| Compound | System | Theory | Remark | Ionization potential (IP) [eV] |
|---|---|---|---|---|
| HgGeS2 | sheet | PBE | doubtful | 5.75 |
| AsSbSeTe2 | atomically thin sheet, both in-plane lattice constants changed by +3% | PBE | - | 5.15 |
| AlCl3 | sheet, +1% biaxial strain in its plane | r²SCAN | - | 8.34 |
| Sn2Ge2P2IBr | atomically thin sheet, both in-plane lattice constants changed by -0.75% | HSE06 | doubtful | 5.38 |
| MoTe2 | atomically thin sheet | PBE | - | 4.87 |
| InS | sheet, +3% biaxial strain in its plane | HSE06@PBE | - | 6.71 |
| Sc2BiSbSe4Te2 | atomically thin sheet, both in-plane lattice constants changed by -2% | r²SCAN | doubtful | 4.50 |
| MoSe2 | atomically thin sheet | PBE0@PBE | - | 5.79 |